DFT results

## monoclinic Sc4Zr3TiIn4 [C2/m]
DFT-r2SCAN results
E_f: -0.41 eV per atom

## monoclinic WMo2C3 [Cm]
DFT-HSE06 results
E_f: -0.20 eV per atom

## rhombohedral In4GaAs2P3 [R3m]
PET-OMat-S (machine-learned potential) results
E_f: -0.23 eV per atom

## cubic Mg2CdNd [Fm-3m]
DFT-r2SCAN results
E_f: -0.15 eV per atom

## orthorhombic Na2GeCl4 [Cmmm]
RPA@r2SCAN results
E_f: -1.53 eV per atom

## CdHg4Se5 [I-4]
N12 results
E_f: -0.25 eV per atom

## monoclinic Sn5Si3 [Cm]
r2SCAN+rVV10 results
E_f: 0.13 eV per atom

## tetragonal Ca2CdIn [P4/mmm]
r2SCAN-L results
E_f: -0.44 eV per atom

## triclinic HfSe2Cl2 [P-1]
rVV10 results
E_f: -1.36 eV per atom

## tetragonal TiIrRhSn [I-4m2]
r2SCAN+rVV10 results
E_f: -0.75 eV per atom

## tetragonal Zr2RuIn [P4/mmm]
SCAN+rVV10 results
E_f: -0.57 eV per atom

## monoclinic AgAu2TeSe3Br [Cm]
DFT-r2SCAN results
E_f: -0.07 eV per atom